{"compound": "Si dangling bond bonded to two C atoms and one N atom near the interface between nitrided SiO2 and 4H-SiC(11-20)", "system": "0.6 Å into the 4H-SiC from interface 1, total charge 0, reaction: Si-H + NH3 → Si-NH2 + H2", "method": "HSE", "remark": "one path at one site in one model; not checked against measurements", "reactant-state energy measured from the neutral passivated site and a gas-phase NH3 molecule at infinite separation [eV]": 0.98, "final-state energy relative to the isolated neutral passivated site and gas-phase NH3 [eV]": 0.34}
{"compound": "amorphous InGaZnO4 of low density (4.75 g/cm³)", "method": "r²SCAN", "remark": "a learned potential made the glass; this method's gaps are too narrow, to judge by measurements; larger cells give narrower gaps", "calculated bandgap with tail states included [eV]": 1.49}
{"compound": "free-standing defect-free H-phase MoS2 monolayer with one Ir adatom, at 2% biaxial tensile strain", "method": "RPBE on r2SCAN+rVV10 geometries", "remark": "the same calculation in r2SCAN+rVV10 missed its lab check", "binding strength at the deepest site, measured from the isolated atom (positive if bound) [eV]": 2.56, "saddle-point energy for passing through, measured from the free-atom limit [eV]": -0.21}
{"compound": "layered hexagonal GaN doped with 8.33 cat% Gd, held flat", "system": "epitaxial constraint: wurtzite-phase (0001), biaxial strain 0%, single quasirandom configuration, Ga44Gd4N48", "method": "r2SCAN+rVV10", "ECN(Ga)": 3.1, "mean bond length of gallium atoms [Å]": 1.858, "ECN(Gd)": 4.2, "mean bond length of gadolinium atoms [Å]": 2.210, "ECN(N)": 2.9, "mean bond length of nitrogen atoms [Å]": 1.861}
{"compound": "a free-standing (0001) film of 4 cation layers cut from wurtzite (P63mc) AlN", "system": "2×2 cell, with 3 × (F⁻ added on the positive face and H⁺ added on the negative face) per 33 Å² cell", "method": "PBEsol on r2SCAN+rVV10 geometries", "remark": "not checked against measurements; sensitive to the arrangement of H", "vacuum level offset ΔE_vac (positive polar face minus negative polar face) [eV]": 4.77}
{"compound": "β-N4Si3", "system": "Hg incorporated on the Si sublattice, spin state with total moment 1 μB for defect charge -3 and 0 μB for defect charge -4", "method": "HISS", "remark": "it has rearranged away from the named sites; one charge is never the lowest (negative U); an unsure charge correction; such barriers missed their lab check, and real ones can be far lower", "classical barrier for electron capture at charge state -3 (configuration-coordinate diagram) [eV]": 0.00, "activation barrier for capture of an electron at charge -3, Marcus model [eV]": 0.00}
{"compound": "Al2Cu", "space_group": "I4/mcm, #140", "system": "interstitial F diffusion, along the fastest direction [001], p(F2) = 1 bar, assuming a dilute solution and no compound formation", "method": "PBEsol + harmonic transition-state theory on rescaled r2SCAN geometries and vibrations", "remark": "not checked against measurements; beyond the dilute limit, so only a formal value", "base-10 logarithm of the permeability in atoms per meter per second at 100 °C": 53.0, "base-10 logarithm of the permeability in atoms per meter per second at 400 °C": 37.5, "base-10 logarithm of the permeability in atoms per meter per second at 800 °C": 30.3}
{"compound": "bare Cu(111)", "system": "surface Cu atom (bonded to H and 9 Cu, and to Si of the adsorbate; 0.1 Å above the adsorbate-free surface's top heavy atom) beside reacted SiH3(NiPr2) (split into C6H16NSi (on Cu) and H (on Cu)), coverage 1.14 per nm²", "method": "r2SCAN ΔSCF on r2SCAN+rVV10 geometries", "remark": "its lab check passed, but had no case like this; other products may be lower", "Cu 2p3/2 core-level binding energy relative to EF (calibrated against one experimental peak) [eV]": 933.13, "ΔBE(Cu 2p3/2) vs. the substrate peak [eV]": 0.33, "ΔBE_initial(Cu 2p3/2) vs. substrate peak [eV]": 0.44, "Cu 2p3/2 core-level shift from the substrate line (final-state part only) [eV]": -0.11}
{"compound": "freestanding HfO2 membrane with (111) faces and 5 cation layers, derived from the polar oIII polymorph (Pca2_1)", "system": "1×2 slab, polar c axis, OH⁻ and H⁺ adsorbed on the positive and negative faces respectively, 3 of each per 90 Å² cell", "method": "one-shot HSE06 on r2SCAN+rVV10 orbitals and geometries", "remark": "not checked against measurements; sensitive to the arrangement of H", "Δ(E_vac − E_VBM) relative to the bare film (bulk VBM, mean of the two faces) [eV]": -1.18}
{"compound": "NH2-terminated α-cristobalite SiO2(101) (4.9 NH2/nm²)", "system": "band of the twist of NH2 bonded to Hf and Si (the higher in wavenumber of 2 such; one mode per cell) at the reacting site after the step N-H* + HfCl4 → N-HfCl3* + HCl, A_cell = 1.6 nm²", "method": "GGA-PBEsol", "remark": "not checked against measurements; one of several forms of this termination; the product may have lower forms; rough, from few k-points", "in-plane IR intensity per cell (x + y) [km/mol]": 100}
{"compound": "fcc H2Y", "system": "after r2SCAN structural relaxation", "method": "HSE06 + Boltzmann transport with a constant relaxation time", "remark": "the same calculation in r2SCAN missed its lab check on Hall coefficients for a constant mean free path", "initial slope dρ_H/dB of the ordinary Hall resistivity at 295 K (negative if electron-like) [×10⁻¹⁰ m³/C]": -0.048}
{"compound": "the reaction Mo(NH3)F* → Mo(NH3)* + F* on Mo/N-terminated β-Mo2N(001)", "method": "harmonic transition-state theory on rev-vdW-DF2", "remark": "this method missed its lab check on barriers; a lower minimum than the products' lies just after the saddle", "log10(k_rev/s⁻¹) at 300 °C, per site at unit coverages": 8.9}